DFT results

amorphous Ga-Zn-O with Ga:Zn = 5:1, O atom (neighbours Ga at 1.85 Å (which has 4 O), Ga at 1.86 Å (3 O), Ga at 1.89 Å (4 O); 2.87 Å from the defect) at an O vacancy holding one H (charge 0; as H on metal; the missing O was bonded to 3 Ga; nearest metals Ga at 1.6 Å, Ga at 1.7 Å, Ga at 2.3 Å, Ga at 3.3 Å and Ga at 3.4 Å)
functional: DFT-r2SCAN
remark: not checked against measurements; a learned potential made the glass; this form is never the stable one in HSE06
isotropic ¹⁷O hyperfine coupling: -51.5 MHz
principal ¹⁷O hyperfine value (smallest in size): -46.4 MHz
principal ¹⁷O hyperfine value (middle in size): -46.7 MHz
principal ¹⁷O hyperfine value (largest in size): -61.6 MHz

amorphous Ga-Zn-O with Ga:Zn = 1:5, O atom (neighbours Ga at 1.85 Å (which has 4 O), Zn at 1.91 Å (3 O), Zn at 1.99 Å (4 O); 3.46 Å from the defect) at an O vacancy holding one H (charge 0; as H on metal; the missing O was bonded to 4 Zn; nearest metals Zn at 1.9 Å, Zn at 1.9 Å, Zn at 2.2 Å, Zn at 2.7 Å and Zn at 2.9 Å)
functional: DFT-r2SCAN
remark: not checked against measurements; a learned potential made the glass; it may ionize in a larger cell; this form is never the stable one in HSE06
isotropic ¹⁷O hyperfine coupling: -82.0 MHz
principal ¹⁷O hyperfine value (smallest in size): -68.0 MHz
principal ¹⁷O hyperfine value (middle in size): -68.0 MHz
principal ¹⁷O hyperfine value (largest in size): -111 MHz

amorphous 3:1:1 indium-gallium-zinc oxide, O atom (neighbours Ga at 1.85 Å (which has 3 O), Ga at 1.89 Å (4 O), In at 2.24 Å (4 O); 2.6 Å from the defect) at an O vacancy with one H 3.0 Å away (charge 0; as H on metal; the missing O was bonded to 2 In, 1 Ga and 1 Zn; the metals nearest to the vacant site are In at 2.0 Å, In at 2.1 Å, In at 2.5 Å, Zn at 2.6 Å and Ga at 3.2 Å)
functional: DFT-r2SCAN
remark: not checked against measurements; a learned potential made the glass; this form is never the stable one in HSE06
isotropic ¹⁷O hyperfine coupling: -50.8 MHz
principal ¹⁷O hyperfine value (smallest in size): -41.7 MHz
principal ¹⁷O hyperfine value (middle in size): -42.4 MHz
principal ¹⁷O hyperfine value (largest in size): -68.2 MHz

a-InGaZnO4 (cooling rate 3 K/ps), O atom (neighbours Zn at 1.85 Å (which has 3 O), In at 2.10 Å (4 O), Ga at 2.14 Å (5 O), In at 2.19 Å (6 O); 2.54 Å from the defect) at an O vacancy with one H 2.8 Å away (charge 0; as H on metal; the missing O was bonded to 1 Ga and 3 Zn; the metals nearest to the vacant site are Zn at 1.9 Å, In at 2.2 Å, Zn at 2.6 Å, Zn at 2.7 Å and Zn at 3.1 Å)
functional: LAK on r²SCAN geometries
remark: not checked against measurements; a learned potential made the glass; it may ionize in a larger cell; this form is never the stable one in HSE06
isotropic ¹⁷O hyperfine coupling: -49.6 MHz
principal ¹⁷O hyperfine value (smallest in size): -41.0 MHz
principal ¹⁷O hyperfine value (middle in size): -41.4 MHz
principal ¹⁷O hyperfine value (largest in size): -66.3 MHz

amorphous In-Ga-Zn oxide (In:Ga:Zn = 3:2:1), O atom (neighbours Ga at 1.91 Å (which has 4 O), In at 2.15 Å (4 O), In at 2.15 Å (6 O), Zn at 2.18 Å (5 O); 3.19 Å from the defect) at an O vacancy with one H 3.1 Å away (charge 0; as H on metal; the missing O was bonded to 2 In and 2 Ga; the metals nearest to the vacant site are Zn at 2.2 Å, In at 2.2 Å, In at 2.3 Å, In at 2.5 Å and Ga at 3.6 Å)
functional: HSE06 on r²SCAN geometries
remark: not checked against measurements; a learned potential made the glass; it may ionize in a larger cell; this form is never the stable one in HSE06
isotropic ¹⁷O hyperfine coupling: -76.7 MHz
principal ¹⁷O hyperfine value (smallest in size): -69.0 MHz
principal ¹⁷O hyperfine value (middle in size): -69.0 MHz
principal ¹⁷O hyperfine value (largest in size): -92.0 MHz

amorphous In-Zn-O with In:Zn = 1:1, O atom (neighbours Zn at 1.94 Å (which has 3 O), Zn at 2.01 Å (4 O), In at 2.11 Å (5 O), In at 2.19 Å (6 O); 2.62 Å from the defect) at an O vacancy with one H 2.7 Å away (charge 0; as H on metal; the missing O was bonded to 2 In and 1 Zn; the metals nearest to the vacant site are In at 1.7 Å, Zn at 2.1 Å, In at 2.2 Å, In at 3.1 Å and Zn at 3.7 Å)
functional: LAK on r²SCAN geometries
remark: not checked against measurements; a learned potential made the glass; this form is never the stable one in HSE06
isotropic ¹⁷O hyperfine coupling: -30.4 MHz
principal ¹⁷O hyperfine value (smallest in size): -23.0 MHz
principal ¹⁷O hyperfine value (middle in size): -23.0 MHz
principal ¹⁷O hyperfine value (largest in size): -45.3 MHz

amorphous In-Ga-Zn oxide (In:Ga:Zn = 1:4:1), O atom (neighbours Ga at 1.83 Å (which has 4 O), Ga at 1.86 Å (3 O), Ga at 1.89 Å (4 O); 4.01 Å from the defect) at an O vacancy holding one H (charge 0; as H on metal; the missing O was bonded to 1 In, 1 Ga and 1 Zn; nearest metals Zn at 2.3 Å, Ga at 2.4 Å, In at 2.6 Å, Ga at 2.9 Å and Zn at 3.1 Å)
functional: LAK on r²SCAN geometries
remark: not checked against measurements; a learned potential made the glass; this form is never the stable one in HSE06
isotropic ¹⁷O hyperfine coupling: -63.1 MHz
principal ¹⁷O hyperfine value (smallest in size): -50.0 MHz
principal ¹⁷O hyperfine value (middle in size): -50.2 MHz
principal ¹⁷O hyperfine value (largest in size): -89.1 MHz